Calculated properties

CH2C(O)CHO adsorbed on Cu(111) was studied in rev-vdW-DF2, where its shortest O–Cu bond length between adsorbate and surface equals 2.07 Å, its longest intra-adsorbate C-H bond length equals 1.11 Å, its r_max(C–C), adsorbate-internal bonds equals 1.47 Å and its longest intra-adsorbate C-O bond length equals 1.34 Å. Within r2SCAN+rVV10, MeCHO adsorbed on bare Cu2O(111) (molecular adsorption, coverage 0.81 nm⁻²) (remark: distant slab atoms move, so it may depend on the cell's size; the surface is metastable, as it has a lower form) is found to have a shortest bond from adsorbate O to surface Cu of 1.87 Å, a largest change in d(C–O) from the free to the adsorbed molecule of 0.030 Å, a largest change in carbon-carbon bond length on adsorption of -0.020 Å and a largest change in d(C–H) from the free to the adsorbed molecule of -0.011 Å.